Computed values

Q: What does r2SCAN+rVV10 give for monoclinic Y-Ag-Al compound Y2Ag2Al3 in C2/m, monoclinic?
A: The density of states within about 0.2 eV of the Fermi level is 0.427 states/eV per atom.

Q: What does r2SCAN give for rhombohedral ScGaB2O6 in R-3, rhombohedral?
A: The elastic constant C13 is 114.7 GPa, the elastic constant C33 is 251.2 GPa, the elastic constant C44 is 89.12 GPa, the Poisson's ratio (Hill average) is 0.280, the longitudinal speed of sound in a polycrystal is 8.913 km/s and the transverse speed of sound in a polycrystal is 4.931 km/s.